Computed values

According to r2SCAN, EuSrNBr (P6_3mc) has a theoretical E_g^dir of 0.21 eV.
At the r2SCAN level, BaRu2O6 (P-31m) shows a theoretical E_g^dir of 0.99 eV.
At the HSE06 level, La2Al3Br15 (R32) shows a theoretical E_g^dir of 4.99 eV.
According to r²SCAN+U, CsVCl3 (cesium vanadium trichloride) (P6_3/mmc) has a theoretical E_g^dir of 3.36 eV.